Simulation summary

With r2SCAN, we obtain for SrCa3Lu8O16 in P-4m2 a shear elastic modulus of 49 GPa and a Young's modulus of 130 GPa.

Calculations on nitrogen substituting for oxygen in Mo<sub>2</sub>PdO<sub>8</sub> in Pnnm with the study of a defect (r2SCAN, along one configuration coordinate) yield a room-temperature spectral width of the acceptor emission of 0.46 eV and a Huang-Rhys factor of the defect of 4.9.